Computed values

Formula	Case	Method	Mean hafnium-oxygen bond length to the surface before the kick [angstrom]	Intra-group Hf-Cl bond length in the unkicked structure [angstrom]	Total Bader charge of the group before recoil [e]	net Bader charge of the kicked hafnium atom prior to recoil [e]	pre-recoil average Bader net charge of the oxygen atoms bonded to it [e]
m-HfO2(-111) + 3.1 HCl nm⁻² (added to the bare surface)	recoil ejection of HfCl from the surface, recoil group: whole HfCl, direction: outward normal, Hf-O bonds to surface: 5, depth of group's Hf below highest atom: 2.47 Å, cell: 1.31 nm², temperature: 0 K	DFT-r2SCAN	2.08	2.50	1.88	2.57	-1.30